Computed values

monoclinic Ga2O3, F_O-Be_Ga associate, 0 charge state, Ga site with CN = 4 and O site with CN = 3, Cs symmetry; RPBE at r2SCAN's lattice; average distance between the defect Be atom and 3 neighboring O atoms: 1.605 angstrom; average distance between the defect F atom and 2 neighboring Ga atoms: 2.105 angstrom